First-principles data

With B2GP-PLYP-D3(BJ)//ωB97X-D3(BJ), we obtain for the reaction WOCl(g) → WO(g) + Cl(g) (remark: not checked against measurements; a ground state's spin is unsure) a bond dissociation energy at 0 K of 4.47 eV. Calculations on iodine ad-atom on a free-standing single sheet of hexagonal BN with HSE06 hybrid DFT yield a highest stable charge of 0.00 e and a lowest stable charge of -1 e. With scalar-relativistic r2SCAN, we obtain for an isolated system of one neutral phosphorus atom and one neutral niobium atom (lowest electronic state found, interaction energy divided by the bare nuclear Coulomb repulsion) (remark: not checked against measurements) a screening function (1.1 Å apart) of 0.00870, a screening function (1.2 Å apart) of 0.00598, a screening function (1.3 Å apart) of 0.00402, a screening function (1.4 Å apart) of 0.00262, a screening function (1.5 Å apart) of 0.00159 and a screening function (1.6 Å apart) of 0.000747. Calculations on the gas-phase dissociative electron attachment e⁻ + SiH(NHtBu)2 → Si(NHtBu)2 + H⁻ with r2SCAN-D4//ωB97X-D3(BJ) (remark: not checked against measurements) yield a thermochemical threshold energy at 0 K of 1.22 eV. Calculations on an isolated system of one neutral phosphorus atom and one neutral technetium atom (spin treatment: unrestricted, state: lowest found) with scalar-relativistic r2SCAN yield a net number of unpaired spins (1.1 Å apart) of 0.00, a net number of unpaired spins (1.2 Å apart) of 0.00, a net number of unpaired spins (1.3 Å apart) of 2, a net number of unpaired spins (1.4 Å apart) of 2, a net number of unpaired spins (1.5 Å apart) of 2 and a net number of unpaired spins (1.6 Å apart) of 2. With HSE06-D3(BJ)//r2SCAN+rVV10, we obtain for the etch step (*N)3Si(NH2) + HF(g) + HF(g) → (*N)2SiF(NH2) + *NH + HF(g) (HF breaking the Si-N back bond, with a second HF as the proton's relay) on β-Si3N4(10-10) with 4.5 NH2 and 4.5 NH per nm² (1.32 nm² cell) (remark: not checked against measurements; a better way to the gas may need less) a desorption energy of the gaseous product of 0.87 eV. With vdW-DF2, we obtain for H2S on clean β-Mo2N(001) (non-dissociative adsorption, θ = 0.69 nm⁻²) (remark: the surface is metastable, as it has a lower form; at best metastable, as a reacted form is lower in r2SCAN+rVV10; a bond of the surface opens) a shortest bond from adsorbate S to surface Mo of 2.60 Å. Calculations on a zirconium vacancy paired with an interstitial hydrogen atom in baddeleyite (zirconium(IV) oxide) (lowest-energy configuration for each charge state) with r2SCAN meta-GGA (remark: not checked against measurements) yield a relaxation volume (charge -3, Fermi level at the valence band top) of 7.6 Å³, a relaxation volume (charge -3, Fermi level at the conduction band bottom) of 7.3 Å³, a slope of the formation energy with tensile biaxial strain in the (001) plane (charge -3, Fermi level at the valence band top) of -155 meV/% and a slope of the formation energy with tensile strain under uniaxial stress along [100] (charge -3, Fermi level at the valence band top) of -146 meV/%. Calculations on gaseous MoHF (name: fluorohydridomolybdenum) with PBE0-D3(BJ)//ωB97X-D3(BJ) (remark: not checked against measurements) yield a vertical ionization energy of 8.67 eV, an adiabatic ionization energy of 8.57 eV, a vertical electron affinity of 0.56 eV, an adiabatic electron affinity of 1.26 eV and an anion vertical detachment energy of 2.24 eV. Calculations on Si–N bond cleavage in Si(CH3)2(NH2)-NHSiH3 (a cluster model of SiCN) by HF together with H3O⁺ in aqueous solution (1 M pre-complexed etchant, +3 explicit H2O, associative route) with ωB97M-V/C-PCM//B3LYP-D4 (remark: this method missed its lab check) yield a Gibbs energy of the reactant complex relative to the separated reactants (25 °C) of -49.7 kJ/mol, a Gibbs energy of the first transition state relative to the separated reactants (Si-F forms and H transfer, 25 °C) of -18.2 kJ/mol, a Gibbs energy of the first intermediate relative to the separated reactants (adduct, 25 °C) of -42.8 kJ/mol, a Gibbs energy of the second intermediate relative to the separated reactants (adduct, 25 °C) of -82.1 kJ/mol, a Gibbs energy of the third transition state relative to the separated reactants (Si-N breaks, 25 °C) of -65.5 kJ/mol and a Gibbs energy of the product complex relative to the separated reactants (25 °C) of -108.9 kJ/mol. With r2SCAN+rVV10, we obtain for the etch step (*GeH)(*Si)2Si(OH) + H2O(g) → (*Si)2Si(OH)2 + *GeH2 (H2O breaking the Si-Ge dimer bond) on (100) surface of Si0.5Ge0.5 in the 2×1 reconstruction with one H at each end of every dimer (Si site with initial bond lengths Si–O 1.66 Å, Si–Si 2.35 and 2.36 Å, Si–Ge 2.47 Å, cleavage of the 2.47 Å bond, 1.22 nm² surface cell) (remark: one random arrangement of the alloy; so low a frequency is only rough) a lower bound on the transition state's imaginary frequency of 176 cm-1. With rev-vdW-DF2, we obtain for rhodium (211) substrate carrying an adsorbed layer of atomic fluorine (1.07 nm² surface supercell) a work function (0.9 per nm²) of 5.49 eV, a mean Bader charge per adsorbate (0.9 per nm²) of -0.60 e, a work function (3.7 per nm²) of 6.44 eV, a mean Bader charge per adsorbate (3.7 per nm²) of -0.58 e, a work function (5.6 per nm²) of 6.74 eV and a mean Bader charge per adsorbate (5.6 per nm²) of -0.57 e. With rev-vdW-DF2, we obtain for Mo(CO)6* + O* → Mo(CO)5* + CO2* over Mo(110) at an O precoverage of 9.1 per nm² (1.75 nm² surface supercell) (remark: this method missed its lab check on clean surfaces' barriers; the barrier may be too high, as the path starts above the reactants' lowest state; the saddle has no imaginary mode on a rigid slab; the clean surface's cell may differ in width) an energy of the transition state less that on the clean surface, both relative to the gas of 2.50 eV. With ωB97M-V/SMD//B3LYP-D4, we obtain for Sc–N bond cleavage in Sc(OH)2(H2O)-NHSc(OH)2(H2O) (a cluster model of ScN) by HF together with H3O⁺ in aqueous solution (3 more waters included explicitly, 1 mol dm⁻³ etchant with its components already associated, metal first takes up the new ligand) (remark: this method missed its lab check; the change with temperature is unreliable; rough, as its top isn't a saddle; the metal has fewer neighbors than in many solids, so may react far more easily than its film; the metal may hold too few waters; ωB97M-V's barriers on metals are below measured ones; forms with a further bridge, which can be much lower, were left out) a Gibbs energy barrier at 80 °C (largest rise from the reactants or any minimum reached first) of 68.8 kJ/mol and a log10 of the Eyring rate per bond in s⁻¹ (80 °C, 1 mol/L of preassociated etchant) of 2.7. Calculations on MoO2Cl2 adsorbed on a full inhibitor layer of butyl(dimethylamino)dimethylsilane (bound by SiMe2(nBu)(NMe2) + H* → SiC6H15* + C2H7N; 2.7 per nm²), less one molecule per cell, on amorphous Al2O3 with 7.2 OH/nm² (1.11 nm² surface unit cell) with transition-state theory on HSE06-D3(BJ)//r2SCAN+rVV10 (remark: not checked against measurements; one patch of a glass that a learned potential made; the reference layer relaxed to a lower form; the slab has a lower form; with estimated vibrations) yield a Arrhenius activation energy of molecular desorption (400 °C) of 1.14 eV, a log10 of the rate constant of molecular desorption in s⁻¹ (250 °C) of 7.3, a log10 of the rate constant of molecular desorption in s⁻¹ (400 °C) of 9.8 and a log10 of the rate constant of molecular desorption in s⁻¹ (550 °C) of 11.3. Calculations on wurtzite AlN with Mg on 16.7% of the cation sites and Si on 16.7% of the cation sites ((0001) film at 0% biaxial strain, one quasi-random Al32Mg8Si8N48 cell) with HSE06 on r2SCAN+rVV10 geometries (remark: this method missed its lab check) yield a calculated band gap (counting any defect levels) of 4.29 eV.